With DFT-r2SCAN, we obtain for Zr4AlSnN2 in P-6m2 an occupation n_5p per Sn atom of 2.7, a centroid of the occupied Sn 5p PDOS (E_F = 0) of -3.52 eV, an occupation n_2p per N atom of 4.0 and a centroid of the occupied N 2p PDOS (E_F = 0) of -5.39 eV.
With r²SCAN+rVV10, we obtain for tetragonal HgRb2SeBr6 in I4/mmm a formation enthalpy of -0.98 eV/atom.